compound  symmetry  system  functional  result
antiperovskite Ni3ZnC  -  -0.8% biaxial strain parallel to (001)  DFT-PBEsol  density of states within about 0.2 eV of the Fermi level 0.934 states/eV per atom; energy relative to the unstrained cell 1.841 meV/atom; mean in-plane stress, positive in tension -3.702 GPa
Ca2Pt3Si  R-3m  -  DFT-PBEsol  density of states within about 0.2 eV of the Fermi level 0.469 states/eV per atom; shear modulus (Hill average) 58.74 GPa; Young's modulus (Hill average) 154.3 GPa; elastic constant C11 250.0 GPa; elastic constant C12 82.06 GPa; elastic constant C13 85.11 GPa